First-principles data

Sn₆Mn₆Mg in P6/mmm, +2% (0001) biaxial strain
functional: LDA
total magnetic moment per atom: 1.00 μB/atom

NiO in R3̄m, +1.2% (112̄0) biaxial strain
functional: WC
total magnetic moment per atom: 0.00 μB/atom

Al₄CoRhTa₂ in R3̄m, pressure: 12 GPa
functional: LAK
total magnetic moment per atom: 0.63 μB/atom

CoMgO₂ in Pmn2₁
functional: PBEsol
total magnetic moment per atom: 0.75 μB/atom

Mn₇MgO₁₂ in R3̄
functional: PBE+U
total magnetic moment per atom: 1.35 μB/atom

Al₂CoO₄ in Fd3̄m, lattice fixed to that of CoNi₂O₄
functional: HSE06
total magnetic moment per atom: 0.43 μB/atom

Ru2PtCoAl in I4mm
functional: PBE
remark: doubtful: it relaxed to a cell whose proportions differ from the given one's by over 8%
total magnetic moment per atom: 0.41 μB/atom

NiPtFe₂ in Pmmm
functional: r2SCAN
total magnetic moment per atom: 1.74 μB/atom

FeRuSc₂O₆ in R3
functional: HSE06
remark: doubtful
total magnetic moment per atom: 0.40 μB/atom

BaCoInF7 in C2/c
functional: PBE+U
total magnetic moment per atom: 0.00 μB/atom

Co₄WTi in F4̄3m, -1% strain applied along the [110] axis
functional: PBE
total magnetic moment per atom: 0.26 μB/atom

MnFe₂ in I4/mmm
functional: PBEsol
remark: doubtful
total magnetic moment per atom: 0.69 μB/atom